{"formula": "monoclinic TaSnS4", "sg": "C2/m, monoclinic", "xc": "DFT (LDA)", "density of states within about 0.4 eV of the Fermi level [states/eV per atom]": 0.334}
{"formula": "(100) tetragonal Ta8Ru surface", "sg": "I4/mmm, tetragonal", "case": "film thickness 9.7 Å", "xc": "DFT-HSE06", "work function [eV]": 3.9}
{"formula": "(101) tetragonal CrRu5Al4 surface", "sg": "P4/mmm, tetragonal", "case": "film thickness 11.6 Å", "xc": "v2-sregTM", "work function [eV]": 4.1}
{"formula": "(100) orthorhombic Sc3Pt2Al surface", "sg": "Immm, orthorhombic", "case": "film thickness 7.1 Å", "xc": "DFT-HSE06", "calculated band gap [eV]": 0.0}
{"formula": "(110) monoclinic SrY4Se5 surface", "sg": "C2/m, monoclinic", "case": "film thickness 7.7 Å", "xc": "PET-OMat-S (machine-learned potential)", "surface energy [J/m2]": 0.8}
{"formula": "(100) tetragonal W2RuPt surface", "sg": "I4/mmm, tetragonal", "case": "film thickness 3.9 Å", "xc": "PET-OMat-S (machine-learned potential)", "surface energy [J/m2]": 2.9}
{"formula": "monoclinic NaH3Co2Mo2O10", "sg": "C2/m, monoclinic", "case": "substitutional gallium on the cobalt site, 1 out of 4", "xc": "DFT-PBEsol", "substitution energy [eV]": -2.4}
{"formula": "monoclinic Ti4CuSi4", "sg": "C2/m, monoclinic", "case": "neutral missing titanium atom (7-fold site), calculated in a cell of 27 atoms", "xc": "HSEsol", "density of states within about 0.4 eV of the Fermi level [states/eV per atom]": 0.385}
{"formula": "orthorhombic Sc3ZnN", "sg": "Imma, orthorhombic", "case": "neutral missing scandium atom (13-fold site), pure-element reservoirs, 30-atom supercell", "xc": "N12", "remark": "doubtful: it includes the strain energy of another functional's geometry", "defect formation energy [eV]": 3.2}
{"formula": "tetragonal Zr2HfSiO8", "sg": "I-4, tetragonal", "xc": "N12", "volume [Å³/atom]": 10}
{"formula": "(110) cubic Rb3CoH6 surface", "sg": "Fm-3m, cubic", "case": "film thickness 8.9 Å", "xc": "DFT-HSE06", "distance between the film's outermost nuclei [Å]": 8.060, "shortest distance between two atoms [Å]": 1.544}
{"formula": "monoclinic Ti3Ta3Ge4", "sg": "C2, monoclinic", "case": "substitutional arsenic on the germanium site (site 2 of 3), 1 out of 12", "xc": "r2SCAN+SOC", "remark": "doubtful: it includes the strain energy of another functional's geometry", "substitution energy [eV]": -0.2}
{"formula": "cubic GdAgCu4", "sg": "F-43m, cubic", "xc": "optPBE-vdW", "density of states within about 0.4 eV of the Fermi level [states/eV per atom]": 0.519, "spin polarisation near the Fermi level [%]": -15.39, "largest spin moment on one atom [μB]": 6.806}
{"formula": "perovskite KNiF3", "sg": "Pm-3m", "case": "neutral Ni vacancy, 40-atom cell", "xc": "DFT-PBEsol", "remark": "doubtful", "net spin moment of the cell [μB]": 0.191, "largest spin moment on one atom [μB]": 1.494}
{"formula": "Ag5Al3", "case": "film with its surfaces parallel to the (100) planes, film thickness ca. 9 Å, Miller indices {103} referred to the underlying tetragonal lattice", "xc": "rMS-RPBEl", "density of states within about 0.2 eV of the Fermi level [states/eV per atom]": 0.333}
{"formula": "(100) orthorhombic AuAl surface", "sg": "Pnma, orthorhombic", "case": "film thickness 6.2 Å", "xc": "DFT-HSE06", "calculated band gap [eV]": 0.0, "experiment": "bulk AuAl (phase not stated): band gap 0 eV (metallic, no gap)"}